ZrPdAuAl [Imm2] by DFT (LDA) -> average DOS within approximately ±0.4 eV of the Fermi level 0.456 states/eV per atom